Simulation summary

Q: What does hybrid DFT (HSE06) give for monoclinic RuPS in P2₁/c?
A: The theoretical least direct gap is 1.83 eV.

Task: estimate the hybrid DFT (HSE06) result for vacancy-ordered double perovskite Rb₂TeCl₆.
Answer: theoretical least direct gap 3.45 eV

Q: What does hybrid DFT (HSE06) give for NaTa(BO3)2 in R-3?
A: The theoretical least direct gap is 6.03 eV and the theoretical band gap with spin-orbit coupling is 5.65 eV.

Q: What does HSE06+D3 give for YSBr in Pmmn?
A: The theoretical least direct gap is 3.79 eV, the density is 3.98 g/cm³ and the energy above competing phases is 20 meV/atom.
Experimentally, it has a density of 3.79 g/cm³ (FeOCl type, X-ray density).

Q: What does hybrid DFT (HSE06) give for orthorhombic MgBaSi in Pnma?
A: The theoretical least direct gap is 0.41 eV, the density is 3.79 g/cm³ and the energy above competing phases is 48 meV/atom.
In the lab, MgBaSi (anti-PbFCl type, P4/nmm) shows a density of 3.81 g/cm³ (directly measured density).

Task: estimate the hybrid DFT (HSE06) result for monoclinic KAsS₂ in C2/c.
Answer: theoretical least direct gap 2.61 eV

Q: What does hybrid DFT (HSE06) give for ZnIn2Se4 in I-4?
A: The theoretical least direct gap is 1.94 eV.
In the lab, it shows a smallest direct gap of 1.82 eV (thiogallate, 300 K, optical).

Task: estimate the hybrid DFT (HSE06) result for tetragonal ordered LiIn₀.₅Ga₀.₅O₂ in I-4.
Answer: theoretical least direct gap 3.94 eV and density 4.61 g/cm³

Q: What does hybrid DFT (HSE06) give for rhombohedral IrCsF₆ in R-3?
A: The theoretical least direct gap is 2.02 eV and the theoretical band gap with spin-orbit coupling is 1.94 eV.

Q: What does DFT-PBEsol give for tetragonal PbSO₄ in I4₁/a?
A: The theoretical least direct gap is 3.98 eV.

Q: What does hybrid DFT (HSE06) give for monoclinic BeCN₂ in Cc?
A: The theoretical least direct gap is 3.43 eV.

Task: estimate the hybrid DFT (HSE06) result for defect chalcopyrite CdGa2Se4 in I-4.
Answer: theoretical least direct gap 2.40 eV
Experiment gives it a smallest direct gap of 2.43 eV (optical absorption).